DFT results

Calculations on WO3 (Pm-3m) with r²SCAN (remark: doubtful: it includes the strain energy of another functional's geometry) yield an E − E(P4/ncc) of 37.98 meV/atom. With PW91, we obtain for WSe3 (tungsten triselenide) (P4/nmm) (remark: doubtful: it includes the strain energy of another functional's geometry) an E − E(P4/ncc) of 244.2 meV/atom.